Calculated properties

- monoclinic Ba$_{8}$Pd$_{2}$Pt (C2/m): DFT (r2SCAN) resistivity times mean free path along worst axis 67.2 ×10⁻¹⁶ Ω m²
- orthorhombic Mg$_{2}$RhIn$_{2}$ (Ibam): DFT (r2SCAN) resistivity times mean free path along worst axis 19.5 ×10⁻¹⁶ Ω m²
- LaY2Pt4 (Immm): DFT (r2SCAN) resistivity times mean free path along worst axis 24.4 ×10⁻¹⁶ Ω m²
- trigonal ScMg$_{2}$Zn$_{3}$ (P$\bar{3}$m1): DFT (r2SCAN) resistivity times mean free path along worst axis 19.7 ×10⁻¹⁶ Ω m²
- rhombohedral Au1 Mg2 Pd4 Te1 (R-3m): DFT (r2SCAN) resistivity times mean free path along worst axis 23.1 ×10⁻¹⁶ Ω m²
- Ag5Sn2 (C2/c): DFT (r2SCAN) resistivity times mean free path along worst axis 18.8 ×10⁻¹⁶ Ω m²
- ZrNb3Fe8 (R3m): DFT (r2SCAN) resistivity times mean free path along worst axis 17.8 ×10⁻¹⁶ Ω m², spin polarisation of current -9 %
- tetragonal ordered BaZn$_{2}$In$_{1.5}$Al$_{0.5}$ (P$\bar{4}$m2): DFT (r2SCAN) resistivity times mean free path along worst axis 22.8 ×10⁻¹⁶ Ω m²
- orthorhombic Pd$_{6}$ZnAl$_{5}$ (Immm): DFT (r2SCAN) resistivity times mean free path along worst axis 9.16 ×10⁻¹⁶ Ω m²
- tetragonal La$_{3}$Mg$_{2}$Al (P4/mmm): DFT (r2SCAN) resistivity times mean free path along worst axis 37.6 ×10⁻¹⁶ Ω m²
- tetragonal ordered Hf$_{0.2}$Zr$_{0.8}$N (I4/m): DFT (r2SCAN) resistivity times mean free path along worst axis 8.89 ×10⁻¹⁶ Ω m²
- rhombohedral Sr$_{3}$Pd$_{8}$In (R3m): DFT (r2SCAN) resistivity times mean free path along worst axis 32.4 ×10⁻¹⁶ Ω m²
- Ti6NbSb (Amm2): DFT (r2SCAN) resistivity times mean free path along worst axis 43.2 ×10⁻¹⁶ Ω m²
- Y2PtSn4 (Amm2): DFT (r2SCAN) resistivity times mean free path along worst axis 50.4 ×10⁻¹⁶ Ω m²
- Sn5SbTe4 (I4/m): r2SCAN+rVV10 resistivity times mean free path along worst axis 28.8 ×10⁻¹⁶ Ω m²
- tetragonal Ti$_{2}$CrIr$_{2}$PdAl$_{2}$ (P$\bar{4}$m2): DFT (r2SCAN) resistivity times mean free path along worst axis 18.7 ×10⁻¹⁶ Ω m², spin polarisation of current 20 %
- rhombohedral Ti$_{3}$Nb$_{3}$Pt$_{2}$ (R32): DFT (r2SCAN) resistivity times mean free path along worst axis 16.3 ×10⁻¹⁶ Ω m²
- tetragonal Ba$_{2}$Au$_{5}$Si$_{2}$ (P4/mmm): DFT (r2SCAN) resistivity times mean free path along worst axis 44.1 ×10⁻¹⁶ Ω m²
- tetragonal Ca$_{2}$YPt$_{7}$P$_{3}$ (I$\bar{4}$m2): DFT (r2SCAN) resistivity times mean free path along worst axis 82.3 ×10⁻¹⁶ Ω m²
- Sr3LaMg8 (R3m): DFT (r2SCAN) resistivity times mean free path along worst axis 24.8 ×10⁻¹⁶ Ω m²
- orthorhombic ZrV$_{3}$B$_{4}$ (Pmm2): DFT (r2SCAN) resistivity times mean free path along worst axis 32.4 ×10⁻¹⁶ Ω m²
- VFe2Rh5 (Pbam): DFT (r2SCAN) resistivity times mean free path along worst axis 24.8 ×10⁻¹⁶ Ω m², spin polarisation of current 27 %
- monoclinic SrRhPdBi$_{2}$ (P2$_{1}$/m): r2SCAN+rVV10 resistivity times mean free path along worst axis 96.3 ×10⁻¹⁶ Ω m²
- hexagonal ordered Ba$_{0.5}$Sr$_{0.5}$Pd$_{2}$In (P$\bar{6}$m2): DFT (r2SCAN) resistivity times mean free path along worst axis 34.0 ×10⁻¹⁶ Ω m²